First-principles data

Ga₃In₃P₄Sb₂ [Cm, monoclinic]; MS-PBEl (remark: doubtful: it includes the strain energy of another functional's geometry); formation energy from the elements -0.18 eV per atom
Cr [Pm-3n], (111) surface, 4.2 Å film; MEAM (force field); surface energy per unit area 2.16 J m⁻²; vs measured: Cr (bcc, Im-3m): mean surface energy 2.2 J/m²
Al₃CoCuNi [P4mm, tetragonal]; DFT-PBEsol; calculated bandgap energy 0.00 eV
Mo₂S₃Se₃V [Cm, monoclinic], 2D sheet, thickness of 2 layers; rev-vdW-DF2; electronic density of states near the Fermi level (within about 0.2 eV) 0.479 states/eV per atom
TaNbMo6 [P4/mmm], neutral Nb-on-Mo antisite (site 3 of 3), 32-atom cell, from the pure elements; mBEEF (remark: doubtful: it includes the strain energy of another functional's geometry); formation energy 0.00 eV
BiCu₂Sc₂ [P4/mbm, tetragonal], (101) surface, 5.0 Å thick film; DFT-HSE06; electronic density of states near the Fermi level (within about 0.2 eV) 0.563 states/eV per atom
InO₄V-III, substitutional Pd impurity at the vanadium site (Pd(V)), 1-in-6 replacement; DFT-r2SCAN; net spin magnetisation per cell 1 μB; maximum spin magnetic moment on a single atom 0.353 μB
Ga₅MgPt₄ [Cm, monoclinic]; PET-OMat-S (machine-learned potential); V/N 17.1 Å³/atom